Compound; Symmetry; System; Method; Remark; Result; measured
36H-SiC; -; -; SG4; -; effective mass of electrons 0.49 m₀; SiC (α, P63mc): electron mass = 0.6 m_e (averaged effective mass)
V2Pt2S6TeSe; Cm; on the lattice of Nb2Pt2S6TeSe; mTASK; -; net spin moment 0.19 Bohr magnetons per atom; -
Cr5AlSi4; P4/mmm; -; PET-OMat-S (machine-learned potential); -; mean atomic volume 12.5 Å^3/atom; -
AsSb5; Cm; -2.4% biaxial strain in the (001) plane, other dimensions held; r²SCAN+D3(BJ); -; "DOS within ~0.2 eV of EF 0.089 states/eV per atom; strain energy Es 8.874 meV/atom; ⟨σ∥⟩ (tension positive) -1.929 GPa"; -
Ba2Zn7Al; P-4m2; -; BLYP; -; DOS within ~0.2 eV of EF 0.645 states/eV per atom; -
C9H8ClNO3; P-1; -; evGW0@r²SCAN; -; computed direct gap Eg,dir 6.129 eV; -
Sr2AuAsO6; C2/m; -0.75% biaxial strain in the (010) plane; MACE-MPA-0 (machine-learned potential); -; mean atomic volume 13.7 Å^3/atom; -
ZnAl2B6; P6/mmm; -; GGA-PBEsol; -; frequency of the lowest Γ-point optical mode (negative values denote imaginary frequencies) 159.5 cm^-1; -
Pt2B; P4/mmm; -; HSE; -; E_f -0.19 eV atom⁻¹; -
HgO; P3221; -; HSE; -; computed electronic band gap 2.15 eV; HgO (Pnma): band gap = 2.2 eV
BeMn3Te4; P-4m2; -; r²SCAN; not the ground state; net spin moment 1.88 Bohr magnetons per atom; -
CoIrNi2Cu2; C2/m; on the lattice of CoIrPt2Cu2; PBEsol+SOC; -; "DOS within ~0.2 eV of EF 1.278 states/eV per atom; maximum atom-resolved spin moment 1.855 μB; maximum absolute site-resolved orbital moment m_orb 0.124 μB"; -
ordered Cd0.4Zn0.6Se0.6Te0.4; R3m; -; Stillinger-Weber (force field); -; K0 59 GPa; -
Rb2LaReN4; I-4; at 0.5 GPa; HSE06+BSE; doubtful; "binding energy Eb of the lowest-energy direct exciton 0.544 eV; energy of the first bright exciton 2.526 eV"; -
SiTe; C2; -; HISS; -; computed electronic band gap 1.07 eV; SiTe (amorphous): optical gap = 1.24 eV (mobility edge to mobility edge transition, pump-probe reflectivity)
UBi2O6; P-3m1; -; GGA-PBEsol; -; "frequency of the lowest Γ-point optical mode (negative values denote imaginary frequencies) 55.52 cm^-1; mean clamped-ion dielectric constant 8.095; mean long-wavelength refractive index 2.845"; -